{"formula": "C11b MoSi2 (112)[1-10] symmetric tilt GB with Cl on Mo sites", "case": "1.22 solute atoms per nm²", "xc": "DFT (PBEsol)", "remark": "not checked against measurements", "segregation energy at the most favourable site relative to the corresponding bulk MoSi2 site, negative if bound [eV]": -1.95}